Simulation summary

clean, distorted cubic TaN(100) surface, O atom (in ClMoO2; bonded to Mo, and to Ta of the surface; one of 2 alike) of the adsorbed product of the step MoO2Cl2 → MoO2Cl* + Cl*, surface coverage 0.65 nm⁻²
functional: r²SCAN ΔSCF on r²SCAN+rVV10 geometries
remark: not checked against measurements; the thin slab distorts; the surface is metastable, as it has a lower form; the program warned about the relaxation's electronic state; the slab is probably too thin, so it may be 0.4 eV off; the product may have lower forms
BE(O 1s) + Φ(adsorbate-free surface) − BE(O 1s, O bonded to Mo in MoO₂Cl₂ gas): -5.08 eV
O 1s BE shift, initial-state part (adsorbate-free surface WF added, reference: O bonded to Mo in gas-phase MoO₂Cl₂): -2.42 eV
electronic relaxation part of the work-function-corrected oxygen 1s XPS shift vs. O attached to Mo in MoO₂Cl₂ vapour (Φ of the adsorbate-free surface added): -2.66 eV

bixbyite Y₂O₃, substitutional Hf on the Y site neighboring substitutional Si on the Y site, charge 0, on the Y site with 6 O at 2.25 to 2.33 Å, atom: O with 1 Hf at 2.05 Å and 2 Y at 2.17 to 2.19 Å, 2.1 Å from the defect
functional: HSE06 ΔSCF on r²SCAN geometries
remark: such values missed their lab check
O 1s core-level shift (CLS) referenced to the ideal bulk crystal: -0.36 eV